Calculated properties

HSE predicts that hexagonal YNi₃Ga₂ in P6/mmm (r²SCAN geometry) has a specific Sharvin conductance, (0001) plane of 0.833 ×10¹⁵ S/m², a specific Sharvin conductance, (101̄0) plane of 0.263 ×10¹⁵ S/m², a specific Sharvin conductance, (112̄0) plane of 0.258 ×10¹⁵ S/m² and a specific Sharvin conductance, (101̄1) plane of 0.753 ×10¹⁵ S/m².
LAK gives orthorhombic Li₄Ba₃Sb₄ in Immm (r²SCAN geometry, a < b < c setting) (remark: without dispersion, so weakly bound layers or chains may lie too far apart; its Fermi surface is small, so slight doping could change this greatly; it has a gap, or nearly one, in some functional, so may be no metal) a specific Sharvin conductance, (111) plane of 0.00765 ×10¹⁵ S/m².
HSE predicts that B1 ScSe (r²SCAN geometry) (remark: the lattice has imaginary phonons at 295 K in one or more functionals) has a specific Sharvin conductance, (001) plane of 0.718 ×10¹⁵ S/m², a specific Sharvin conductance, (110) plane of 0.799 ×10¹⁵ S/m² and a specific Sharvin conductance, (111) plane of 0.835 ×10¹⁵ S/m².
LAK gives orthorhombic SrNi₂P₄ in Fddd (r²SCAN geometry, a < b < c setting) a specific Sharvin conductance, (111) plane of 0.295 ×10¹⁵ S/m².
GGA-PBEsol predicts that orthorhombic CaPdIn₄ in Cmcm (structure optimized with r2SCAN, axes chosen so that b > c > a) has a specific Sharvin conductance, (111) plane of 0.505 ×10¹⁵ S/m².
r²SCAN predicts that α-LuAlB₄ (relaxed using the r2SCAN functional, c the shortest axis and b the longest) has a specific Sharvin conductance, (111) plane of 0.411 ×10¹⁵ S/m².
RPBE predicts that cubic Ni₃Si in Pm3̄m (remark: not checked against measurements) has a specific Sharvin conductance, (001) plane of 0.249 ×10¹⁵ S/m², a specific Sharvin conductance, (110) plane of 0.278 ×10¹⁵ S/m², a specific Sharvin conductance, (111) plane of 0.281 ×10¹⁵ S/m² and a ⟨G/A⟩ in the ballistic limit, averaged over all plane normals of 0.273 ×10¹⁵ S/m².
r2SCAN with spin–orbit coupling predicts that Ca2Pd3Ge in R-3m (r2SCAN structure) has a specific Sharvin conductance, (0001) plane of 0.453 ×10¹⁵ S/m², a specific Sharvin conductance, (101̄0) plane of 0.300 ×10¹⁵ S/m², a specific Sharvin conductance, (112̄0) plane of 0.302 ×10¹⁵ S/m² and a specific Sharvin conductance, (101̄1) plane of 0.319 ×10¹⁵ S/m².